When Se at the O position (3-fold site) in HfNb3O6 [R-3] (on 1 of 24 sublattice sites) is calculated with N12 (remark: doubtful: it includes the strain energy of another functional's geometry), the substitution energy is 4.7 eV. We ran HISS on BaMgO2 [P4/nmm] and found that its electron effective mass is 0.50 electron masses. We ran r2SCAN+SOC on the SrCu2As2(100) surface [P4/nmm] (thickness t = 6.4 Å) and found that its work function is 4.1 eV. When Ag2ClBr [I-42d] is calculated with PET-OMAD-S (machine-learned potential), the volume is 27 Å³ per atom. We ran r2SCAN+rVV10 on a neutral vacancy on the In sublattice in Ni5InP [P4/mmm] (28-atom cell, chemical potentials of the pure elements) and found that its formation energy is 3.4 eV. We ran r2SCAN-L on Co3Al4 [R-3m] and found that its theoretical band gap is 0.0 eV. When K3Nb2BiO9 [P-3m1] is calculated with PBEsol, the theoretical widest gap near the Fermi level is 1.187 eV and the theoretical gap between filled and empty levels is 1.187 eV. When the Sc2ZrO(10-10) surface [P63/mmc] (thickness t = 5.4 Å) is calculated with r²SCAN, the surface energy is 1.6 J/m². When a neutral Cd vacancy (site 6 of 6) in Cd6S2Se3Te [P3m1] (48-atom cell, from the pure elements) is calculated with MACE-MPA-0+D3(BJ) (machine-learned potential), the formation energy is 2.1 eV. We ran PET-OMAD-S (machine-learned potential) on Sc3GaAl2P6 [C222] (remark: doubtful: the cell and its end members may not have kept one structure) and found that its energy of mixing from Ga2AlP3 and Sc2AlP3 in the C222 structure is -22.61 meV/atom. When the FePd6Zn5(100) surface [C2/m] (thickness t = 6.5 Å) is calculated with r2SCAN+rVV10, the work function is 4.8 eV. When a Ni substitutional (12-fold site) in W (tungsten) [Pm-3n] (on 1 of 32 sublattice sites) is calculated with PBEsol, the density of states within about 0.4 eV of the Fermi level is 0.478 states/eV per atom. When La at the Sc position (site 1 of 2) in Sc4InSnC2 [P-6m2] (on 1 of 16 sublattice sites) is calculated with HSE06, the substitution energy is 1.9 eV. When Li6TaNbO8 [Pm] is calculated with PBEsol, the volume is 11 Å³ per atom. When the BaCa2Mg(110) surface [P4mm] (thickness t = 8.7 Å) is calculated with HSE06 (remark: doubtful), the density of states within about 0.2 eV of the Fermi level is 1.076 states/eV per atom. When a neutral Ba-on-Ca antisite in BaCa [R-3m] (32-atom cell, Ca-rich) is calculated with PBEsol, the formation energy is -0.1 eV. We ran PBEsol on a (001)-oriented film of NiPt (film thickness ~8 Å) and found that its density of states within about 0.2 eV of the Fermi level is 1.674 states/eV per atom, its spin polarisation near the Fermi level is -43.63 % and its largest spin moment on one atom is 0.798 μB. We ran HSE06 on Zn at the Mn position in Na3Mn2SbO6 [C2/m] (on 1 of 6 sublattice sites) and found that its theoretical widest gap near the Fermi level is 2.675 eV, its theoretical gap between filled and empty levels is 2.675 eV, its net spin moment of the cell is 5 μB and its largest spin moment on one atom is 4.440 μB. We ran r2SCANh on CsFeI4 (cesium tetraiodoferrate(III)) [P1] and found that its net spin moment of the cell is 20 μB and its largest spin moment on one atom is 3.845 μB. When a neutral vacancy on the Sn sublattice in Pd5SnGe [P4/mmm] (28 atoms/cell) is calculated with HSE06, the density of states within about 0.4 eV of the Fermi level is 0.246 states/eV per atom. We ran PET-OMat-S (machine-learned potential) on BeAg2SiSe4 [I-4] and found that its bulk modulus is 56 GPa. When Bi4Se3S5 [Cm] is calculated with r2SCAN+rVV10 (remark: doubtful: it includes the strain energy of another functional's geometry), the formation energy is -0.4 eV per atom. We ran Hartree-Fock on CsGaSe2 [C2/c] and found that its theoretical widest gap near the Fermi level is 9.580 eV and its theoretical gap between filled and empty levels is 9.580 eV. We ran LDA on a neutral C interstitial in Cu2Zn3 [Fdd2] (30-atom supercell, Zn-rich conditions) (remark: doubtful: it includes the strain energy of another functional's geometry) and found that its formation energy is 3.3 eV. When the SiGe(100) surface [Pnnm] (11.1 Å layer with hydrogen surface passivation) is calculated with HSEsol, the theoretical smallest direct gap is 1.760 eV. When Hf at the Y position in MgY2Ni9 [C2/m] (on 1 of 6 sublattice sites) is calculated with r²SCAN, the density of states within about 0.4 eV of the Fermi level is 0.804 states/eV per atom, the spin polarisation near the Fermi level is -36.09 %, the net spin moment of the cell is 6.687 μB and the largest spin moment on one atom is 0.421 μB. We ran BEEF-vdW on a neutral vacancy on the Al sublattice in La3AlO [Pm-3m] (40-atom cell, chemical potentials of the pure elements) and found that its formation energy is 2.8 eV. When the PdAg2(001) surface [I4/mmm] (thickness t = 11.8 Å) is calculated with PBEsol, the density of states within about 0.2 eV of the Fermi level is 0.371 states/eV per atom. When the CrIrNi(010) surface [P21/m] (thickness t = 8.3 Å) is calculated with HSE06, the density of states within about 0.2 eV of the Fermi level is 0.578 states/eV per atom. We ran PBEsol+SOC on a Ta substitutional in face-centered cubic palladium (dopant: Ta, 6.25%) and found that its density of states within about 0.4 eV of the Fermi level is 1.260 states/eV per atom. When a neutral vacancy on the P sublattice (site 4 of 4) in Cu4GaP10 [R3m] (30-atom cell, chemical potentials of the pure elements) is calculated with PBEsol, the formation energy is 1.4 eV. We ran HSE06 on the Ag4Cu(110) surface [C2/c] (thickness t = 8.7 Å) (remark: doubtful) and found that its density of states within about 0.2 eV of the Fermi level is 0.277 states/eV per atom.